molecular O2 at an interstitial site in a-Ga-Zn-O (Ga:Zn atomic ratio 1:5), at a site beside a void where it rests at charge 0 as a triplet O2 molecule, with O bonded to Zn at 2.49 Å, and O bonded to no metal by HISS (remark: a learned potential made the glass; not checked against measurements, and a related check on crystals missed; one site in one model) → transition level below conduction band (0/-2) 0.99 eV, transition level below conduction band (0/-1) 1.01 eV, transition level below conduction band (-1/-2) 0.96 eV
ligand substitution [La(H2O)9]³⁺ + HO2⁻ → [La(HO2)(H2O)7]²⁺ + 2 H2O in water, ligand, in any protonation state: peroxide by ωB97M-V/SMD//B3LYP-D4 with no outer waters (remark: this method missed its lab check; the method's mean absolute error on like measurements is 8.1 log units) → log10 of the binding constant at 25 °C 10.6, standard Gibbs energy of reaction at 25 °C -60.5 kJ/mol
clean (0001) surface of ruthenium, reaction Ru(chd)(CO)3 → C9H7O3Ru* + H* (by C-H scission; Ru(chd)(CO)3 = tricarbonyl(1,3-cyclohexadiene)ruthenium) at a full inhibitor layer of ethanol (bound by EtOH → C2H5O* + ½ H2; 5.7 per nm²), 1.57 nm² cell by r2SCAN+rVV10 (remark: not checked against measurements; an unconfirmed saddle; the inhibitors move aside, over an unknown barrier) → transition-state energy (relative to the separated reactants) 1.27 eV, activation barrier (from the adsorbed state) 1.74 eV, shift of the transition-state energy by the inhibitor (inhibited less uninhibited surface, each at its best site) 4.25 eV
O out-diffusion at the Cu(100) surface, 1.7 O atoms/nm², from its most stable site 2.15 to 4.3 Å deep to that up to 2.15 Å deep by rev-vdW-DF2 → overall barrier (without zero-point energy) 0.58 eV, zero-point correction to the barrier -0.02 eV, rate prefactor (300 °C) 6.7e+12 s⁻¹
an isolated pair of neutral Mg and La atoms, lowest electronic state found, head-on collision, by centre-of-mass energy by scalar-relativistic CCSD(T) (remark: not checked against measurements; less sure, as one determinant describes the pair poorly) → distance of closest approach (at 1 eV) 2.471 Å
SiClI3 on Si-terminated Mo3Si(110) by optB88-vdW//rev-vdW-DF2 (remark: the same calculation in rev-vdW-DF2 missed its lab check on binding energies; some starts fell apart, so it may be short-lived) → harmonic free energy of adsorption at 10 Pa (200 °C) -1.07 eV, harmonic free energy of adsorption at 10 Pa (300 °C) -0.80 eV, harmonic free energy of adsorption at 10 Pa (400 °C) -0.53 eV
an SnS-type monolayer of SnTe, at +2% biaxial strain, uniform polarization reversal at fixed lattice, s is the path length over all atoms by r2SCAN+rVV10 (remark: not checked against measurements) → energy relative to the start at s = 0.08 Å 4.6 meV per 4-atom cell, energy relative to the start at s = 0.18 Å 14.4 meV per 4-atom cell, energy relative to the start at s = 0.27 Å 21.2 meV per 4-atom cell, energy relative to the start at s = 0.34 Å 22.7 meV per 4-atom cell, energy relative to the start at s = 0.44 Å 22.4 meV per 4-atom cell
gaseous BCl(OMe), name: chloro(methoxo)boron by binary-encounter-Bethe (BEB) theory on Hartree-Fock orbitals with an ωB97M-V threshold (remark: not checked against measurements) → total electron-impact ionization cross section at 70 eV 8.86 Å², total electron-impact ionization cross section at 100 eV 8.72 Å², total electron-impact ionization cross section at 200 eV 7.01 Å², total electron-impact ionization cross section at 500 eV 4.15 Å², total electron-impact ionization cross section at 1000 eV 2.52 Å²
vacuum-separated HfO2 (011) slab containing 8 cation planes and constructed from the non-centrosymmetric orthorhombic structure (space group Pca2_1), polar axis c, with 1 × (Cl⁻ added on the positive face and H⁺ added on the negative face) per 37 Å² cell by r2SCAN on r2SCAN+rVV10 geometries (remark: not checked against measurements; rough, as the bare film leaves this phase) → energy change from the bare film (per pair of charges put on the faces, taking up HCl, negative if favorable) -1.570 eV
zinc blende gallium arsenide, (H_i + C_As) complex, charge 0, atom: Ga with 1 C at 2.04 Å and 3 As at 2.47 to 2.52 Å, 2.0 Å from the defect by r2SCAN ΔSCF (remark: such values missed their lab check, which had only other elements; one k-point can split like atoms by about 0.3 eV) → core-level Ga 2p binding-energy shift (relative to the perfect crystal) -0.14 eV, initial-state part of the Ga 2p shift (relative to the perfect crystal) -0.23 eV, final-state (screening) part of the Ga 2p shift (relative to the perfect crystal) 0.09 eV
glassy InGaZnO4, O atom (neighbours Ga at 1.85 Å (which has 4 O), In at 2.12 Å (5 O), In at 2.15 Å (5 O); 3.6 Å from the defect) at an O vacancy (charge 0; the missing O was bonded to 3 In and 1 Ga; nearest metals Ga at 1.4 Å, In at 1.9 Å, In at 2.2 Å, In at 2.6 Å and Ga at 3.4 Å) by LAK ΔSCF on r2SCAN geometries (remark: not checked against measurements; a learned potential made the glass) → core-level O 1s binding-energy shift (relative to its element's mean in the defect-free film) -0.14 eV
wurtzite gallium nitride (space group P63mc), W_i defect, net spin 1 μB at charge +5 and 0 μB at charge +4 by DD-r2SCAN (remark: an unsure charge correction) → transition level above valence band (+5/+4) 0.57 eV, transition level below conduction band (+5/+4) 3.12 eV
silicon carbide (space group P63mc), interstitial Ni at the Si core of the basal 30° Shockley partial, 4H polytype, Burgers vector 1/3⟨1-100⟩, line along ⟨11-20⟩, glide plane (0001), core structure: glide set, with its core atoms paired along the line, one defect per 12.3 Å of line by HSE06 on r2SCAN geometries (remark: the same calculation in r2SCAN missed its lab check in Si) → binding energy to the dislocation (positive if they attract, Fermi level 0.72 eV above the valence band) 2.21 eV, binding energy to the dislocation (positive if they attract, Fermi level 2.96 eV above the valence band) 1.17 eV
reaction GeFCl3(g) → GeFCl2(g) + Cl(g) by ωB97M-V//ωB97X-D3(BJ) (remark: not checked against measurements) → bond dissociation energy at 0 K 3.84 eV
SiBr4(ads) on clean Mo(110), coverage 0.89 per nm², reacted: split into SiBr (on Mo) and 3 × Br (on Mo), 3 Br-Si bonds opened by r2SCAN+rVV10 (remark: this method missed its lab check) → reactive adsorption energy from the gas (negative if exothermic) -7.27 eV
the fcc Cu(111) / CsCl-type OsAl(110) junction, listed from the bottom up, matched at 12:5 surface cells, strained by up to 1.7%, each crystal's close-packed rows turned from the last one's by 5° by PBEsol with spin–orbit coupling + Landauer transport (remark: the same calculation in r2SCAN missed its lab check on sharp joins of pure metals; an idealized interface) → specific resistance 1.09 fΩ m², mean electron reflection probability (incident from the lower Cu) 53.9 %, mean electron reflection probability (incident from the upper OsAl) 57.6 %, Landauer conductance per area 0.5131 ×10¹⁵ S/m²
tungsten (space group Im-3m), B trapped at a vacancy by r2SCAN+rVV10 on rescaled r2SCAN geometries (remark: not checked against measurements) → log10 of the vacancies per host atom needed to trap half of the B (100 °C) -42.8, log10 of the vacancies per host atom needed to trap half of the B (400 °C) -24.2, log10 of the vacancies per host atom needed to trap half of the B (800 °C) -15.7
tetragonal (P42/nmc) Hf0.5Zr0.5O2 co-doped with Gd on 6.25% and Si on 3.12% of the cation sites, with compensating vacancies on 1.56% of the O sites, stress-free, one quasi-random Zr15Hf14Gd2SiO63 cell by DFT-LDA (remark: not checked against measurements) → shortest edge of the pseudocubic cell 5.039 Å, middle edge of the pseudocubic cell 5.040 Å, longest edge of the pseudocubic cell 5.091 Å
hawleyite (cadmium sulphide), Ti_i defect by hybrid DFT (HSE06) (remark: a lower state may be missing; less sure for a partly filled d or f shell; this method missed its lab check) → transition level above valence band (+4/+3) 0.31 eV, transition level below conduction band (+4/+3) 1.79 eV, transition level above valence band (+3/+2) 1.14 eV, transition level below conduction band (+3/+2) 0.96 eV
(101)-oriented α-cristobalite SiO2 with a single-silanol surface concentration of 4.9 × 10¹⁴ cm⁻², C atom (in a molecule with no bond to the surface; bonded to 3 H and C) of intact adsorbed BuPO3H2, coverage 0.61 per nm² by PBEsol ΔSCF on r2SCAN+rVV10 geometries (remark: not checked against measurements) → core-level C 1s binding-energy shift (relative to C bonded to 3 H and C in gaseous BuPO3H2) -0.31 eV
surface step Rh(CH2CHCH2)(CO)2* + H* → Rh(CO)2* + CH3CHCH2* on the (211) face of rhodium by rev-vdW-DF2 (remark: this method puts whole depositions too far uphill) → reaction energy (each species adsorbed separately) 0.05 eV
Ge(100)-p(2×2) + 9.4 O/nm², adsorbed on the bare buckled-dimer surface, reaction H2O(g) → O(surface) + H2(g), 1.28 nm² cell by RPBE//r2SCAN+rVV10 (remark: r2SCAN+rVV10 missed its lab check on metals; a rebuilt layer, which a real surface needn't reach) → mean reaction energy (from zero up to this coverage) -0.01 eV
thermal ALD of TiSi on Si-terminated TiSi(210) (axes b < c < a) from TiCl4, then SiHCl3, then H2, doses: 10 Pa for 2 s then 100 Pa for 10 s then 100 Pa for 10 s, with 5 s purges by a mean-field microkinetic model on r2SCAN+rVV10//rev-vdW-DF2 (worse than guessing on published processes) (remark: this model missed its lab check; no growth of TiSi; that may be false, as this functional puts deposition too far uphill; the amount may depend on the film's assumed reach) → net Si growth per cycle (300 °C) 0.00 atoms/nm², net Ti growth per cycle (300 °C) 0.00 atoms/nm²
freestanding (110)-oriented rutile TiO2 (P42/mnm) film 6 cation layers thick, 2×1 cell, bare by one-shot HSE06 on r2SCAN+rVV10 orbitals and geometries (remark: not checked against measurements; these methods wrongly put other TiO2 phases below rutile) → energy relative to the bulk rutile (P42/mnm) phase 98.4 meV per cation